DFT results

Compound & Symmetry & Case & Theory & Result \\
\hline
tetragonal Sr2TiNbO6 & P4/mmm, No. 123 & neutral vacancy on the oxygen sublattice (next to 2 Ti), 30-atom host supercell & LDA & mean density of states in a window of roughly ±0.4 eV centred on EF 0.307 states/eV per atom \\
reidite (zirconium orthosilicate) & I41/a, No. 88 & neutral vacancy on the oxygen sublattice, 24-atom host supercell & r²SCAN & mean outward displacement of first-shell atoms from the defect site -0.191 Å; maximum change in position of a host atom 0.194 Å \\
BeHg2Zn2Te5 & R3m & - & PET-MAD-S 1.6+D3(BJ) (machine-learned potential) & V/N 29.5 Å3/atom \\
monoclinic ordered Mg0.5Zn0.5O & Pm, No. 6 & - & PBE & lattice constant a 5.259 Å; unit-cell parameter b 3.040 Å; cell length c 7.427 Å; ρ 5.105 g/cc; average nearest-neighbour interatomic distance 2.129 Å; conventional unit cell angle β 90.02 ° \\